Q: What does DFT (r2SCAN) give for Si on Hf's site next to Si on Hf's site in HfO2 (Pca21) (charge 0, C1 symmetry)?
A: The mean distance from Si to 2 O neighbours (for the defect's Si with the shorter distance to its nearest O, 96-site cell) is 1.707 Å, the mean distance from Si to 3 O neighbours (for the defect's Si with the longer distance to its nearest O, 96-site cell) is 1.745 Å and the net integrated spin magnetization is 0 μB.